Ti3TaCo4 (R-3m, #166) / r2SCAN / reflectance at a wavelength of 450 nm: 51 % / reflectance at a wavelength of 550 nm: 48 % / reflectance at a wavelength of 633 nm: 47 % / reflectance at a wavelength of 650 nm: 47 %
Zr4As3P (P-3m1, #164) / r2SCAN / reflectance at a wavelength of 450 nm: 39 % / reflectance at a wavelength of 550 nm: 48 % / reflectance at a wavelength of 633 nm: 52 % / reflectance at a wavelength of 650 nm: 53 %
Sr6Sn2NSe (Fm-3m) / r2SCAN+rVV10 / reflectance at a wavelength of 450 nm: 35 % / reflectance at a wavelength of 550 nm: 37 % / reflectance at a wavelength of 633 nm: 32 % / reflectance at a wavelength of 650 nm: 32 %
Y4Ni3Pt (Pmm2) / r2SCAN / reflectance at a wavelength of 450 nm: 53 % / reflectance at a wavelength of 550 nm: 56 % / reflectance at a wavelength of 633 nm: 57 % / reflectance at a wavelength of 650 nm: 58 %
Sr3Mg2In (P-3m1) / r2SCAN / reflectance at a wavelength of 450 nm: 61 % / reflectance at a wavelength of 550 nm: 66 % / reflectance at a wavelength of 633 nm: 60 % / reflectance at a wavelength of 650 nm: 59 %
Sc4CuZnAl2 (R-3m, #166) / r2SCAN / reflectance at a wavelength of 450 nm: 46 % / reflectance at a wavelength of 550 nm: 52 % / reflectance at a wavelength of 633 nm: 55 % / reflectance at a wavelength of 650 nm: 56 %
Mo12Ga2AlSi (Pmmm, #47) / r2SCAN / reflectance at a wavelength of 450 nm: 57 % / reflectance at a wavelength of 550 nm: 59 % / reflectance at a wavelength of 633 nm: 59 % / reflectance at a wavelength of 650 nm: 59 %
FeCoPdPt (I-4m2, #119) / r2SCAN / reflectance at a wavelength of 450 nm: 62 % / reflectance at a wavelength of 550 nm: 64 % / reflectance at a wavelength of 633 nm: 65 % / reflectance at a wavelength of 650 nm: 65 %
Hf3Ti2Sb3 (P63/mcm, #193) / r2SCAN / reflectance at a wavelength of 450 nm: 46 % / reflectance at a wavelength of 550 nm: 50 % / reflectance at a wavelength of 633 nm: 49 % / reflectance at a wavelength of 650 nm: 49 %
Ni8PdP2 (P-1) / r2SCAN / reflectance at a wavelength of 450 nm: 50 % / reflectance at a wavelength of 550 nm: 57 % / reflectance at a wavelength of 633 nm: 59 % / reflectance at a wavelength of 650 nm: 60 %
Co5Zn3 (Cmmm, #65) / r2SCAN / reflectance at a wavelength of 450 nm: 57 % / reflectance at a wavelength of 550 nm: 62 % / reflectance at a wavelength of 633 nm: 65 % / reflectance at a wavelength of 650 nm: 65 %
ZrV4W (F-43m) / r2SCAN / reflectance at a wavelength of 450 nm: 61 % / reflectance at a wavelength of 550 nm: 65 % / reflectance at a wavelength of 633 nm: 63 % / reflectance at a wavelength of 650 nm: 63 %
AcThPt2 (R-3m, #166) / r2SCAN / reflectance at a wavelength of 450 nm: 58 % / reflectance at a wavelength of 550 nm: 77 % / reflectance at a wavelength of 633 nm: 67 % / reflectance at a wavelength of 650 nm: 65 %
Ba2PdIn4Ga3 (P-4m2, #115) / r2SCAN / reflectance at a wavelength of 450 nm: 59 % / reflectance at a wavelength of 550 nm: 60 % / reflectance at a wavelength of 633 nm: 62 % / reflectance at a wavelength of 650 nm: 62 %
Hf3SnC (Cmcm, #63) / r2SCAN / reflectance at a wavelength of 450 nm: 41 % / reflectance at a wavelength of 550 nm: 45 % / reflectance at a wavelength of 633 nm: 48 % / reflectance at a wavelength of 650 nm: 49 %
Zr5TaN6 (C2/m, #12) / r2SCAN / reflectance at a wavelength of 450 nm: 82 % / reflectance at a wavelength of 550 nm: 92 % / reflectance at a wavelength of 633 nm: 94 % / reflectance at a wavelength of 650 nm: 95 %